Simulation summary

r²SCAN, Reuss's bound at 300 K run on Hf2GeSb3 in P-4m2 finished: Reuss bulk modulus KR at 300 K (r2SCAN) = 95.3 GPa
r2SCAN run on CuNi2O4 in Fd-3m, (310) surface finished: surface energy σ = 1.34 J m⁻²